Calculated properties

r2SCAN+D3(BJ) gives NbMoSe4 in #51 a crystal density of 6.580 g cm⁻³, an average nearest-neighbour interatomic distance of 2.546 angstrom, a cell parameter a of 12.83 angstrom, a b lattice parameter of 3.386 angstrom, a unit-cell parameter c of 5.865 angstrom and an avg. distance from Nb to its 6 NNs of 2.577 angstrom. DFT (PBEsol) predicts that Zn3CdHg4Te8 in Cm has a crystal density of 6.894 g cm⁻³, an average nearest-neighbour interatomic distance of 2.726 angstrom, a cell parameter a of 30.55 angstrom, a b lattice parameter of 4.478 angstrom, a unit-cell parameter c of 7.760 angstrom and an angle between the a and c axes of the conventional cell of 104.7 °.